Computed values

the gas-phase dissociative ionization e⁻ + ScCl3(AsH3) → ScCl2(AsH3) + Cl⁺ + 2 e⁻ | ωB97M-V//ωB97X-D3(BJ) (remark: not checked against measurements) | thermochemical threshold E_th(0 K) 18.15 eV
gaseous IrMe(CO)2⁺, cation of: dicarbonyl(methyl)iridium | ωB97M-V//ωB97X-D3(BJ) | multiplicity of the most stable spin state 2
C54 titanium disilicide (Fddd), point defect Re_Ti | DFT-r2SCAN (remark: not checked against measurements) | defect relaxation volume -5.8 Å^3 | slope of the defect formation energy versus biaxial strain in the (001) plane (tensile positive) 87 meV/% | dE_f/dε (uniaxial stress ∥ [100], tensile ε > 0) 43 meV/%
clean anatase TiO2(001) | r2SCAN ΔSCF on r2SCAN+rVV10 geometries (remark: the real surface's full reconstruction is left out) | O 1s core-electron binding energy (CEBE) in the slab interior at ~4 Å depth, referred to vacuum and anchored to one measured line 535.11 eV
amorphous SiO2 with 4.1 OH per nm², methoxo(methyl)bis(methylcyclopentadienyl)hafnium adsorbed on a full inhibitor layer of trimethoxy(propyl)silane (bound by Si(nPr)(OMe)3 + H* → SiC5H13O2* + CH4O; 2.8 per nm²), less one molecule per cell,, 1.45 nm² cell | transition-state theory on rev-vdW-DF2//r2SCAN+rVV10 (remark: not checked against measurements; one patch of a glass that a learned potential made; the slab has a lower form; with estimated vibrations) | molecular desorption activation energy from the local Arrhenius slope at 250 °C 0.66 eV | log10[k_des,mol (s⁻¹)] at 150 °C 10.9 | log10[k_des,mol (s⁻¹)] at 250 °C 12.4
amorphous In-Ga-Zn-O (In:Ga:Zn = 4:2:3), O atom (bonded to 1 In, 1 Ga and 1 Zn at 1.85 to 2.08 Å), pristine, quenched model 2 | LAK on r2SCAN geometries (remark: such values missed their lab check; a learned potential made the glass) | oxygen-17 quadrupolar coupling C_Q 3.88 MHz
an isolated pair of neutral He and Mg atoms, lowest electronic state found, classical scattering by the repulsive part of the potential, by centre-of-mass energy | scalar-relativistic PBE0 (remark: not checked against measurements) | momentum transfer cross-section σ_mt at a collision energy of 100 eV 1.08 Å² | momentum transfer cross-section σ_mt at a collision energy of 300 eV 0.406 Å² | momentum transfer cross-section σ_mt at a collision energy of 1000 eV 0.122 Å² | momentum transfer cross-section σ_mt at a collision energy of 3000 eV 0.0347 Å²
hcp Pb (P63/mmc) | RPBE (remark: not checked against measurements; the phonons aren't converged; the lattice has imaginary phonons at 295 K in one or more functionals) | resistivity–mean free path product for transport along a, constant-λ approximation 9.46 ×10⁻¹⁶ Ω m² | ρ₀λ product along c (constant mean free path approximation) 8.48 ×10⁻¹⁶ Ω m² | ρλ averaged over directions at constant λ 9.11 ×10⁻¹⁶ Ω m²
β-trisilicon tetranitride, V_N-Si_N pair, charge -3, spin 1/2, on the N site with 3 Si at a mean 1.74 Å and the N site with 3 Si at a mean 1.74 Å, about C1 symmetry, nucleus: Si with 3 Si at 2.18 to 2.20 Å, part of the defect, 3.39 Å from the atom with the most spin | DFT-HSE06 | Voronoi atomic spin population ρ 0.042 electrons | N_s↑ − N_s↓ in the atom's PAW sphere -0.002 electrons | integrated p spin density inside the atomic PAW sphere -0.005 electrons | d contribution to the site's PAW-sphere spin magnetisation 0.011 electrons
intermediate in the aqueous cleavage of the Si-N bond of Si(OH)3-NHBH2 (a cluster model of SiBN) by water, 3 further explicit waters, in pure water, associative path; at this point: adduct | B3LYP-D4/C-PCM | Si–N distance to the leaving group 1.858 Å
free-standing (111) slab of monoclinic (P21/c) HfO2 with 5 cation layers, 49 Å² surface cell, 2 H2O added to each of the top and bottom faces | one-shot HSE06 on r2SCAN+rVV10 orbitals and geometries (remark: this method missed its lab check; sensitive to the arrangement of H; the k-mesh can miss a band edge) | ionisation energy I from bulk E_v (mean of top and bottom faces) 7.60 eV
Si-terminated Mo3Si(110) with one Mo atom 2.4 Å below the surface replaced by C | BEEF-vdW on rescaled rev-vdW-DF2 geometries (remark: the same calculation in rev-vdW-DF2 missed its lab check on pure metals; a host atom moved far off its site) | substitution energy of C for Mo (C referenced to gas-phase CH4 minus 2 H2, Mo to solid Mo) 4.10 eV | impurity segregation energy, E(this site) − E(same site type 4.1 Å deep) -0.17 eV
hydrogenated amorphous silicon carbonitride (SiCN:H) with 39% H (modelled as Si36N22C28H54), one H2 molecule, at one cell's bottleneck, in a ring of 13 Si, 10 C and 3 N atoms, centred 1.99 Å from the nearest atom of the undisturbed glass, closest contact H to H 2.13 Å | rev-vdW-DF2 on r2SCAN+rVV10 geometries (remark: not checked against measurements; the glass is a bond-switching model) | bottleneck energy of the easiest permeation path through the glass, relative to the permeant in vacuum 0.24 eV | diffusion barrier (highest point on the lowest-barrier path through the glass, relative to the lowest-energy site) 0.39 eV
gas-phase reaction Nb(NtBu)(NEt2)3 → Nb(NtBu)(NHEt)(NEt2)2 + C2H4 | ωB97M(2)//PBE0-D3(BJ) (remark: not checked against measurements) | single-step barrier height in enthalpy at 298 K 268.5 kJ/mol
tantalum metal (Im-3m), point defect Ti_Ta | LAK + defect scattering theory (remark: spin-orbit coupling would change it) | Δρ_0/c in the dilute limit 0.639 μΩ cm per at.%
germanium, point defect Br_Ge, net charge +1 per defect, number density 1 x 10^20/cm^3, scattering by free charge carriers excluded | PBEsol (partly with r2SCAN force constants) + T-matrix and Boltzmann transport (remark: the same calculation in r2SCAN missed its lab check on dopants that give free carriers; rough, as its electronic state depends on the k-points; the host's gap nearly or wholly closes in this functional) | lattice contribution to thermal conductivity at room temperature including boundary scattering with L_b = 20 nm 5.40 W m⁻¹ K⁻¹ | lattice contribution to thermal conductivity at room temperature including boundary scattering with L_b = 100 nm 9.02 W m⁻¹ K⁻¹ | lattice contribution to thermal conductivity at room temperature including boundary scattering with L_b = 1000 nm 13.6 W m⁻¹ K⁻¹
Al2La (Fd-3m), interstitial La, in an open site, not as a dumbbell, lowest such form found | PBEsol + dilute-defect thermodynamics (remark: not checked against measurements) | effective defect formation energy E_f,eff from the local Arrhenius slope of concentration at 300 °C, stoichiometric compound 5.71 eV | E_f^eff (300 °C, 0.2 at.% excess Al) 6.70 eV | E_f^eff (300 °C, 0.2 at.% excess La) 4.41 eV
gaseous GeMe2(vinyl)⁻, singlet, anion of: dimethyl(vinyl)germanium | ωB97X-D3(BJ) | ZPE 3.071 eV
the gas-phase dissociative electron attachment e⁻ + SI → S + I⁻ | ωB97M-V//ωB97X-D3(BJ) (remark: not checked against measurements) | thermochemical threshold E_th(0 K) -0.77 eV
non-crystalline Ga-Zn oxide of metal composition Ga:Zn = 1:5, Zn atom (bonded to 4 O; 3.85 Å from the defect) at an O vacancy (charge 0; the missing O was bonded to 1 Ga and 2 Zn; nearest metals Ga at 1.6 Å, Zn at 1.6 Å, Zn at 1.7 Å, Zn at 3.2 Å and Ga at 3.3 Å) | DFT-r2SCAN (remark: not checked against measurements; a learned potential made the glass; with the core hole its sign may differ) | Zn 1s XPS binding energy shift (initial-state approximation) referenced to the mean of all Zn sites in the defect-free film -0.09 eV | Zn 1s binding energy shift in the initial-state approximation, relative to the same atom without the defect -0.07 eV
extra Ca atom in OSG (SiCOH) with a methyl group on every Si, average of the lowest-energy sites of the cells | HSE06 on r2SCAN geometries (remark: not checked against measurements; the glass is a bond-switching model) | trap level E_t − E_v (2+/0) 4.04 eV
H_i defect in amorphous In-Ga oxide, cation ratio In:Ga = 1:2, simulation cell of 180 atoms, sample ID 2, Fermi level at the conduction band bottom, energies vs. ½H2 | DFT-HSE06 (remark: a learned potential made the glass; the activation energy is too high, to judge by measurements) | sum of the lowest formation energy and the long-range migration barrier, charge +1 0.57 eV
surface reaction HCOO_ads → HCO_ads + O_ads on single-crystal Ru(10-11) | RPBE//rev-vdW-DF2 | activation barrier relative to the adsorbed reactant 1.13 eV
gaseous As4, name: tetraarsenic | ωB97M-V without VV10//ωB97X-D3(BJ) (remark: not checked against measurements) | mean static electronic polarisability 17.2 Å^3